Simulation summary

Crystal, Symmetry, Case, Method, Calculated Eg [eV]
HfSeTe, P-3m1, "sheet, 5 layers", vdW-DF2, 0.00
Ba₅SSe₄, "Immm, no. 71", -, DFT-PBEsol, 1.85
Ag₆Ba₂As₅, "I4/mmm, no. 139", -, BEEF-vdW, 0.00
tetragonal scheelite bismuth vanadate, "I4₁/a, no. 88", -, DFT-HSE06, 3.41